DFT results

Compound; Space group; System; Functional; Result
rhombohedral InAlSb2; R3m; -; PBE; formation energy -0.13 eV/atom
monoclinic TaNbO5; Pm; neutral O vacancy (VO) (site 5 of 5), 28-atom cell, μ_i = μ_i(pure element); PBE; formation energy 5.71 eV
orthorhombic Y3Hf3CoHg2; Amm2; neutral Y-on-Hf antisite (YHf) (next to 2 Co), 27-atom cell, μ_i = μ_i(pure element); PBEsol; formation energy 0.01 eV
monoclinic BiSbSeTe2; P2_1/m; isolated sheet, 3 ML; PBEsol+D3(BJ); electron affinity 4.60 eV